Computed values

Task: estimate the GGA-PBEsol result for NbTa2CN2 (P-6m2) (on the lattice of NbW2CN2).
Answer: ρ_0λ along c 31.60 10⁻¹⁶ Ω m²

Task: estimate the GGA-PBEsol result for TiZr2N3 (P-3m1).
Answer: ρ_0λ along c 7.228 10⁻¹⁶ Ω m²

Q: What does GGA-PBEsol give for gallium bismuthide (P4/nmm)?
A: The ρ_0λ along c is 30.70 10⁻¹⁶ Ω m².

Q: What does GGA-PBE give for hcp magnesium metal (P6_3/mmc) (at 0.5 GPa)?
A: The ρ_0λ along c is 8.888 10⁻¹⁶ Ω m².

Q: What does GGA-PBEsol give for HfZr2C2N (P3m1)?
A: The ρ_0λ along c is 23.73 10⁻¹⁶ Ω m².

Task: estimate the GGA-PBEsol result for CoNi3GeSi (P3m1) (on the lattice of PdNi3GeSi).
Answer: ρ_0λ along c 22.24 10⁻¹⁶ Ω m²

Task: estimate the GGA-PBEsol result for Zr2HfCN2 (I4/mmm) (on the lattice of Ti2HfCN2).
Answer: ρ_0λ along c 9.131 10⁻¹⁶ Ω m²

Q: What does GGA-PBEsol give for AuCuSnBi (P3m1)?
A: The ρ_0λ along c is 12.10 10⁻¹⁶ Ω m².

Q: What does GGA-PBE give for W4Nb (I4/mmm)?
A: The ρ_0λ along c is 13.86 10⁻¹⁶ Ω m².

Task: estimate the GGA-PBEsol result for PtNiAl3 (P3m1).
Answer: ρ_0λ along c 23.79 10⁻¹⁶ Ω m²

Task: estimate the GGA-PBE result for titanium (P6/mmm) (at 6 GPa).
Answer: ρ_0λ along c 14.09 10⁻¹⁶ Ω m²

Task: estimate the PBE+D3(BJ) result for Pt2Se3Te (P3m1).
Answer: ρ_0λ along c 27.04 10⁻¹⁶ Ω m²